Calculated properties

[LDA] La3In2Ga [P-3m1], +1.6% biaxial strain in the (11-20) plane: DOS near EF (about ±0.2 eV) = 0.664 states/eV per atom
[r²SCAN] Au4CuBi4 [I-42m], at 4 GPa: DOS near EF (about ±0.2 eV) = 0.440 states/eV per atom
[mBEEF] La3RhCd3Sn2 [P-62m]: DOS near EF (about ±0.2 eV) = 0.455 states/eV per atom
[LDA] VSnS2Se2 [Pm], +4.5% biaxial strain in the (100) plane: DOS near EF (about ±0.2 eV) = 0.614 states/eV per atom, spin polarization P close to the Fermi level = 6.62 %, maximum site-projected spin moment = 0.395 μB
[r²SCAN] Mn2Rh3Ge [P-3m1], at 9 GPa: DOS near EF (about ±0.2 eV) = 0.232 states/eV per atom, spin polarization P close to the Fermi level = 68.88 %, maximum site-projected spin moment = 3.869 μB, orbital magnetic moment of the most magnetic element = 0.015 μB
[PBEsol] AuPd2AgSn2 [P3m1], on the lattice of AuPd2NiSn2: DOS near EF (about ±0.2 eV) = 0.290 states/eV per atom
[PBEsol] Ti3V2C3N2 [I4/mmm]: DOS near EF (about ±0.2 eV) = 0.429 states/eV per atom, modulus of rigidity (Hill average) = 217.0 GPa, VRH Young's modulus = 524.9 GPa, elastic constant C11 = 592.2 GPa, elastic constant C12 = 196.8 GPa, elastic constant C13 = 128.6 GPa
[PBEsol] Nb4Ga2GeC [P-3m1]: DOS near EF (about ±0.2 eV) = 0.523 states/eV per atom
[PBEsol] In4AlPBi4 [Imm2]: DOS near EF (about ±0.2 eV) = 0.094 states/eV per atom
[PBEsol] Ca2PtNi3 [R-3m]: DOS near EF (about ±0.2 eV) = 0.877 states/eV per atom, modulus of rigidity (Hill average) = 53.81 GPa, VRH Young's modulus = 140.1 GPa, elastic constant C11 = 185.1 GPa, elastic constant C12 = 77.41 GPa, elastic constant C13 = 82.97 GPa
[PBEsol] Ti6Ge2Pt [P-62m]: DOS near EF (about ±0.2 eV) = 0.936 states/eV per atom, modulus of rigidity (Hill average) = 68.06 GPa, VRH Young's modulus = 177.0 GPa, elastic constant C11 = 246.6 GPa, elastic constant C12 = 101.8 GPa, elastic constant C13 = 119.6 GPa
[BEEF-vdW] V6Ga2C [I4/mmm], +1.5% biaxial strain in the (100) plane, other dimensions held: DOS near EF (about ±0.2 eV) = 0.855 states/eV per atom
[HSE06] Zr3Pd2PtIn3 [P-62m], on the lattice of Ti3Pd2PtIn3 (remark: doubtful): DOS near EF (about ±0.2 eV) = 0.493 states/eV per atom
[PBEsol+SOC] Ca2Ni3 [P-3m1]: DOS near EF (about ±0.2 eV) = 0.845 states/eV per atom
[r²SCAN] Pd2AuTe6 [P-31m], +1.2% biaxial strain in the (0001) plane: DOS near EF (about ±0.2 eV) = 0.509 states/eV per atom, E(ε) − E(0) = 2.503 meV atom⁻¹, average in-plane stress (tensile positive) = 1.346 GPa
[HSE06] InMgSb [R3m], -3.6% biaxial strain in the (0001) plane: DOS near EF (about ±0.2 eV) = 0.292 states/eV per atom
[LAK] Ti3Ru2Cu [P-3m1]: DOS near EF (about ±0.2 eV) = 0.543 states/eV per atom
[BLYP] ZrTi2N3 [I4/mmm], -2.25% uniaxial strain along [110]: DOS near EF (about ±0.2 eV) = 0.414 states/eV per atom, uniaxial stress (tension positive) = -10.93 GPa
[MS2] Ca2TiBiO6 [R3]: DOS near EF (about ±0.2 eV) = 0.324 states/eV per atom
[PBEsol] Y3Mn2In3 [P-62m]: DOS near EF (about ±0.2 eV) = 1.106 states/eV per atom, spin polarization P close to the Fermi level = -31.54 %, maximum site-projected spin moment = 3.249 μB
[PBEsol] Mo2Co5Rh [Amm2], +3% biaxial strain in the (010) plane, other dimensions held: DOS near EF (about ±0.2 eV) = 0.790 states/eV per atom, spin polarization P close to the Fermi level = -4.29 %, maximum site-projected spin moment = 0.586 μB, E(ε) − E(0) = 40.42 meV atom⁻¹, average in-plane stress (tensile positive) = 17.40 GPa
[PBEsol] B19 VPt [Pmma]: DOS near EF (about ±0.2 eV) = 0.965 states/eV per atom, average band velocity magnitude at EF = 3.184 10⁵ m/s, modulus of rigidity (Hill average) = 129.8 GPa, VRH Young's modulus = 335.2 GPa, Poisson's ratio (Hill) = 0.291, longitudinal acoustic velocity (polycrystalline average) = 5.449 km s⁻¹
[r²SCAN] Cu2ZnGaTe4 [I-4], +1% uniaxial strain along [100]: DOS near EF (about ±0.2 eV) = 0.449 states/eV per atom, E(ε) − E(0) = 0.546 meV atom⁻¹, uniaxial stress (tension positive) = 0.610 GPa
[r2SCAN+rVV10] Cr2PtB2 [Immm] (remark: not the ground state; doubtful): DOS near EF (about ±0.2 eV) = 0.666 states/eV per atom